Calculations on Ir2Nb [P6/mmm, #191] with DFT-HSE06 yield a compression modulus of 305 GPa.

Calculations on wolframite-type InO4V (biaxially strained by +1% in the (100) plane) with optB88-vdW yield a hole effective mass (harmonic mean over directions) of 1.168 m0.

With DFT-r2SCAN, we obtain for AsHInNa [P63mc, #186] a calculated lowest direct bandgap of 1.375 eV.

Calculations on Cu2Ge [Pnma, #62] with WC yield an electronic DOS in a window of about ±0.4 eV centered on the Fermi energy of 0.301 states/eV per atom.

Calculations on SrPb2Te3 [P-3m1] with HSE12 yield a compression modulus of 40 GPa.

Calculations on AgBi2CuO4 [P-6m2, #187] with B3PW91 yield a calculated lowest direct bandgap of 3.014 eV.

With MS-B86bl, we obtain for Se2Te4Ti2Zr [P3m1, #156] an electronic DOS in a window of about ±0.2 eV centered on the Fermi energy of 0.513 states/eV per atom.

Calculations on γ-glycine (C2H5NO2) (P = 2 GPa) with r2SCAN+D3(BJ) (remark: doubtful) yield a hole effective mass (harmonic mean over directions) of 4.392 m0.

With DFT-r2SCAN, we obtain for Sb2TaTi5 [P-4m2, #115] a lattice constant a of 5.203 Å, a length of lattice vector c of 5.246 Å, a mass density of 7.760 g cm⁻³, a mean nearest-neighbour distance of 2.672 Å, a minimum distance from Ti to its nearest neighbors of 2.585 Å and a longest center-to-vertex distance in the Ti coordination polyhedron of 3.298 Å.

Calculations on hexagonal InGaO3 [P63/mmc] with DFT-HSE06 yield an enthalpy of formation of -1.84 eV/atom.

Calculations on Sc3In2Ga2N7 [R3m] with GW (G₀W₀@r2SCAN) yield a calculated bandgap energy of 2.73 eV.

With DFT-r2SCAN, we obtain for AuNb [Pnma, #62] a ΘD (elastic) of 254.0 K.